rev-vdW-DF2//r²SCAN+rVV10 predicts that the reaction [C4H7O2]* + MoO2Cl2 → Cl* + [C4H7O2]MoO2Cl at a full inhibitor layer of butanoic acid (bound by nPrCOOH + OH* → C4H7O2* + H2O; 3.4 per nm²), less one molecule per cell, on amorphous SiO2 with 4.1 OH per nm² (1.45 nm² cell) (remark: not checked against measurements; one patch of a glass that a learned potential made; the separated products may be too high; the slab has a lower form) has a reaction energy between isolated reactants and isolated products of 0.67 eV.
LAK ΔSCF on r²SCAN geometries predicts that a Ga atom (neighbours O at 1.86, 1.86 and 1.86 Å; H at 1.54 Å; nearest metal Zn at 3.16 Å; 1.54 Å from the defect) at an O vacancy holding two H (charge 0; as two H on metals; the missing O was bonded to 2 In, 1 Ga and 1 Zn; nearest metals Zn at 2.0 Å, Ga at 2.4 Å, In at 2.5 Å, In at 2.5 Å and Ga at 3.3 Å) in InGaZnO4 (amorphous, low density, 4.75 g/cm³) (remark: not checked against measurements; a learned potential made the glass) has a Ga 2p XPS binding energy shift vs. the mean over Ga atoms in the defect-free film of -0.22 eV.